Simulation summary

Crystal; Symmetry; Case; Theory; Remark; Result
HfNb5Ta4; P4/mmm, tetragonal; (101)-oriented surface, 12.9 Å film; DFT (PBEsol); -; average DOS within approximately ±0.2 eV of the Fermi level 1.245 states/eV per atom
TiPt2; -; (010) film, about 8 Å thick, with Ni for the outermost Pt; DFT (PBEsol); -; "average DOS within approximately ±0.2 eV of the Fermi level 1.204 states/eV per atom; spin polarization P close to the Fermi level 8.89 %; max. atomic spin moment ms 0.543 Bohr magnetons"
Au3SbSn2; C2/c, monoclinic; (010)-oriented surface, 8.5 Å film; DFT (PBEsol); -; average DOS within approximately ±0.2 eV of the Fermi level 0.445 states/eV per atom
Al2C2Nb3Zr; P3m1, trigonal; (11-20)-oriented surface, 6.3 Å film; DFT (PBEsol); -; average DOS within approximately ±0.2 eV of the Fermi level 0.720 states/eV per atom
Fe2LaNP; Cmcm, orthorhombic; (100)-oriented surface, 7.5 Å film; r2SCAN+rVV10; -; average DOS within approximately ±0.2 eV of the Fermi level 0.819 states/eV per atom
Y6RhZn5; Cmmm; (010) surface, 22.2 Å film; DFT (PBEsol); -; average DOS within approximately ±0.2 eV of the Fermi level 0.778 states/eV per atom
TaNb2; Cmmm; (010) surface, 20.8 Å film; DFT (PBEsol); -; average DOS within approximately ±0.2 eV of the Fermi level 1.418 states/eV per atom
Ca4AuSnN2; Amm2; (010) surface, 3.5 Å film; DFT (PBEsol); doubtful: the cells may differ in a second way, such as a distortion that only some of them made, so their differences needn't come from the stated change; average DOS within approximately ±0.2 eV of the Fermi level 0.523 states/eV per atom
AgAu2Pd6; C2/m, monoclinic; -; HSE12s; -; average DOS within approximately ±0.2 eV of the Fermi level 0.585 states/eV per atom
In6Ti5; Immm, orthorhombic; (001)-oriented surface, 13.2 Å film; r2SCAN+D3(BJ); -; average DOS within approximately ±0.2 eV of the Fermi level 0.967 states/eV per atom
BaGe2NiRu; I-4m2, tetragonal; (100)-oriented surface, 8.1 Å film; HSE06 hybrid DFT; -; average DOS within approximately ±0.2 eV of the Fermi level 0.335 states/eV per atom
Ca2YAu2AgIn3; Amm2; (010) surface, 13.5 Å film; HSE06 hybrid DFT; doubtful; average DOS within approximately ±0.2 eV of the Fermi level 0.524 states/eV per atom
Fe2Co2Ge; -; (0001) film, about 12 Å thick (on the ordered crystal's own axes), with Ru for the outermost Fe; GAM; -; "average DOS within approximately ±0.2 eV of the Fermi level 0.577 states/eV per atom; spin polarization P close to the Fermi level -33.16 %; max. atomic spin moment ms 2.821 Bohr magnetons"
CaCu2In; Pmma; -; HSE06 hybrid DFT; -; average DOS within approximately ±0.2 eV of the Fermi level 0.333 states/eV per atom
Co2Ge2NiPd; P3m1, trigonal; -; r2SCAN meta-GGA; -; "average DOS within approximately ±0.2 eV of the Fermi level 0.503 states/eV per atom; spin polarization P close to the Fermi level -18.99 %; max. atomic spin moment ms 1.294 Bohr magnetons"
AgAuSc; -; (110)-oriented slab, about 7 Å thick, with Cd for the outermost Ag; HSE06 hybrid DFT; -; average DOS within approximately ±0.2 eV of the Fermi level 0.397 states/eV per atom
AuBi2Sb; R-3m; -; DFT-LDA; -; "average DOS within approximately ±0.2 eV of the Fermi level 0.473 states/eV per atom; mean Fermi speed 11.78 10⁵ m/s"
AlCo2Ru; -; (110)-oriented slab, about 8 Å thick; HSE06 hybrid DFT; -; "average DOS within approximately ±0.2 eV of the Fermi level 0.382 states/eV per atom; spin polarization P close to the Fermi level -19.98 %; max. atomic spin moment ms 2.001 Bohr magnetons"
Ba2MgSn6; P-3m1, trigonal; -; MVS; doubtful; average DOS within approximately ±0.2 eV of the Fermi level 0.392 states/eV per atom
Au3Sn2; Fdd2, orthorhombic; (010)-oriented surface, 3.5 Å film; DFT (PBEsol); -; average DOS within approximately ±0.2 eV of the Fermi level 0.531 states/eV per atom
AuCaInMg; C2/m, monoclinic; (110)-oriented surface, 4.1 Å film; DFT (PBEsol); doubtful; average DOS within approximately ±0.2 eV of the Fermi level 0.712 states/eV per atom
In2Rh; Fm-3m, cubic; -; optB88-vdW; -; "average DOS within approximately ±0.2 eV of the Fermi level 0.519 states/eV per atom; mean Fermi speed 8.443 10⁵ m/s"
Rh3Ga2Al2; R-3m; (0001) surface, 13.5 Å film; r2SCAN+SOC; -; average DOS within approximately ±0.2 eV of the Fermi level 0.473 states/eV per atom
Ca2Ni; Cmcm, orthorhombic; (001)-oriented surface, 4.0 Å film; DFT-LDA; -; average DOS within approximately ±0.2 eV of the Fermi level 0.642 states/eV per atom